Simulation summary

Zr2TaS6 (C2/m), 2D slab, 2 layers by HSE06+D3(BJ) -> computed band gap 0.0 eV
MnFe2CoNi2 (P4mm), (110) face, 5.2 Å film by DFT-HSE06 -> computed band gap 0.0 eV
Mn2Al (I4/mmm), (110) surface, 9.7 Å film by DFT-HSE06 -> computed band gap 0.0 eV
KScSe2, film with its surfaces parallel to the (11-20) planes, about 14 Å thick (on the ordered crystal's own axes) by DFT-HSE06 -> computed band gap 2.4 eV
YNbN2 (Pnma), (010) face, 8.1 Å film by DFT-HSE06 -> computed band gap 0.0 eV
RhCu5Al6 (Cmmm), (010) surface, 18.9 Å film by HISS -> computed band gap 0.0 eV
Bi2SnO5 (Cmc2_1) by DFT-HSE06 -> computed band gap 2.9 eV
Y2GeSb (Cmcm) by r²SCAN+SOC -> computed band gap 0.0 eV
Hf2IrPd (Cmcm), (001) surface, 8.6 Å film by DFT-HSE06 -> computed band gap 0.0 eV
GeHfO3 (R3m), (11-20) face, 8.6 Å film by sX-LDA -> computed band gap 3.6 eV
In6GaBi2, (001) film, about 8 Å thick (on the ordered crystal's own axes), with Sn for the outermost In by DFT-r2SCAN -> computed band gap 0.0 eV
ScHf3Pt2 (Pmc2_1), (010) face, 8.1 Å film by DFT-HSE06 -> computed band gap 0.0 eV